{"formula": "FrK2F3", "sg": "P-3m1, no. 164", "case": "-1.2% strain applied along the [0001] axis", "xc": "SG4", "volume per atom [Å³ per atom]": 22.2}
{"formula": "Mn3FeNi2", "sg": "P4/mmm, no. 123", "case": "+3% (110) biaxial strain", "xc": "DFT-PBEsol", "volume per atom [Å³ per atom]": 11.9}
{"formula": "SrAl2Se4", "sg": "Cccm", "xc": "PET-OMat-S (machine-learned potential)", "volume per atom [Å³ per atom]": 27.7}
{"formula": "Zr2AgIn", "sg": "Cmmm, no. 65", "xc": "MS0", "volume per atom [Å³ per atom]": 20.7}